First-principles data

[DFT (PBEsol)] tetragonal GaAgMg2Te4 (#121): reciprocal of the direction-averaged inverse hole effective mass = 0.293 m₀, shear modulus (VRH average) = 13.75 GPa, Young's modulus (Voigt–Reuss–Hill average) = 37.15 GPa, c11 = 53.29 GPa, c12 = 36.43 GPa
[CHGNet 0.3.0 (machine-learned potential)] orthorhombic AlIn3As3Sb (#25): frequency of the lowest Γ-point optical mode (negative values denote imaginary frequencies) = 16.24 1/cm
[SG4] rhombohedral TlKI2 (#160): ΘD (elastic) = 100.7 K
[mBEEF] rhombohedral In4CdP4Se (#160) (remark: doubtful: it includes the strain energy of another functional's geometry): E_f = -0.4 eV atom⁻¹